Calculated properties

GdGa3 in Pm-3m
functional: r2SCAN
theoretical density: 7.83 g/cm^3
energy above the convex hull of competing phases: 57 meV/atom
crystal binding energy relative to isolated atoms: 3.65 eV/atom
Fermi-level density of states: 0.42 per eV per atom